Hg$_{4}$SiGe$_{3}$Se$_{4}$ in Cm | PBEsol (remark: doubtful: the cell and its end members may not have kept one structure) | energy of mixing from HgGeSe and HgSiSe in the Pmn21 structure: 0.128 meV/atom